Simulation summary

r2SCAN meta-GGA gives barium titanate in C2/m a quadrupole coupling size (Ti) of 33.5 MHz and a highest NQR line (Ti) of 7.17 MHz.
r2SCAN+U predicts that KSr2PuBr8 in P2/m has a quadrupole coupling size (Sr) of 16.0 MHz and a highest NQR line (Sr) of 2.60 MHz.
r2SCAN meta-GGA gives LaScPt2Zn2 in P-3m1 a states at the Fermi level per eV per atom of its element (La 5d) of 1.15, a states at the Fermi level per eV per atom of its element (La 4f) of 0.16, a states at the Fermi level per eV per atom of its element (Sc 3d) of 1.51, a states at the Fermi level per eV per atom of its element (Pt 5d) of 0.20 and a states at the Fermi level per eV per atom of its element (Zn 3d) of 0.010.
r2SCAN+U+rVV10 predicts that CeFeBr6 in P-31m has a nearest neighbours (Fe–Br) of 2.63 Å and a nearest neighbours (Ce–Br) of 2.79 Å.
r2SCAN meta-GGA gives Hf4Fe3Rh in Pmmm a calculated band gap of 0.00 eV.
r2SCAN meta-GGA gives Zn4Ga3 in Immm a resistivity times mean free path along worst axis of 6.79 ×10⁻¹⁶ Ω m².
r2SCAN+rVV10 predicts that CaCeI6 in C2/c has an energy above hull of 44 meV/atom, a cohesive energy of 3.39 eV/atom, a density of 4.50 g/cm³ and a formation energy with spin-orbit coupling of -1.475 eV/atom.
r2SCAN meta-GGA gives La3Mg2Zn7 in R-3m a permittivity at 633 nm (ε1) of -6.7 and a permittivity at 633 nm (ε2) of 19.
r2SCAN+rVV10 gives Cs2TiSe3 in Cmcm a hole mass (along c) of 0.22 m_e, a hole mass (along b) of 6.2 m_e and a hole mass (along a) of 45 m_e.
r2SCAN meta-GGA gives TaNiPt in Ama2 a states at the Fermi level of 0.38 per eV per atom.
r2SCAN meta-GGA predicts that Ti2Pt2Zn in P4/mbm has an interband ε2 (0.5 eV) of 77, an interband ε2 (0.75 eV) of 59, an interband ε2 (1 eV) of 40, an interband ε2 (1.25 eV) of 27, an interband ε2 (1.5 eV) of 29 and an interband ε2 (2 eV) of 24.
r2SCAN meta-GGA predicts that AuGa in I4/mcm has a unscreened plasma energy of free electrons of 3.74 eV, a least unscreened plasma energy over polarisations of 3.17 eV, a lowest plasmon of 11.37 eV, a sunlight absorbed by an opaque piece of 44 %, a daylight through a 10 nm film of 15 % and a width of hyperbolic range of 0.00 eV.
r2SCAN meta-GGA gives KTl2YF6 in P21/c a mean Bader basin volume (K) of 19.2 Å³, a mean Bader basin volume (Tl) of 30.7 Å³, a mean Bader basin volume (Y) of 12.2 Å³ and a mean Bader basin volume (F) of 17.1 Å³.
r2SCAN meta-GGA gives NiIr2Zn5 in I4/mmm a volume of 13.2 Å³ per atom.
r2SCAN+rVV10 gives Tl2NdPmSe4 in P2/m a volume of 30.2 Å³ per atom.
r2SCAN+U gives Na2PbPuI8 in P2/m a calculated band gap of 0.20 eV.